DFT results

2H-molybdenum ditelluride (P63/mmc, hexagonal), F(i) defect by r²SCAN+rVV10 => nearest-neighbor F-Te distance (charge state +1) 1.97 Å
t-tellurium, F(Te) defect by DD-RSH-CAM => nearest-neighbor F-Te distance (charge state +1) 1.98 Å, Δr(F) from the lattice site, q = +1 1.14 Å, nearest-neighbor F-Te distance (charge state 0) 1.98 Å, Δr(F) from the lattice site, q = 0 1.12 Å, nearest-neighbor F-Te distance (charge state -1) 1.97 Å, Δr(F) from the lattice site, q = -1 1.17 Å